Calculated properties

With LAK on r²SCAN geometries, we obtain for an In atom (bonded to 6 O at 2.13 to 2.25 Å) in amorphous indium zinc oxide with an atomic In:Zn ratio of 2:1 (pristine, quenched model 8) (remark: such values missed their lab check, which had only other elements; a learned potential made the glass; the sign means little, as η is near 1) a ¹¹⁵In NMR quadrupolar coupling parameter C_Q of 151 MHz.
Calculations on an In atom (neighbours O at 2.10, 2.15, 2.20 and 2.20 Å; H at 1.82 Å; nearest metal Zn at 3.28 Å; 1.82 Å from the defect) at an O vacancy holding two H (charge 0; as two H on metals; the missing O was bonded to 3 In; nearest metals In at 1.8 Å, In at 2.3 Å, In at 2.4 Å, In at 3.1 Å and In at 3.3 Å) in amorphous indium zinc oxide with an atomic In:Zn ratio of 5:1 with r2SCAN (remark: such values missed their lab check, which had only other elements; a learned potential made the glass) yield a ¹¹⁵In NMR quadrupolar coupling parameter C_Q of 258 MHz and a quadrupole asymmetry parameter η of 0.56.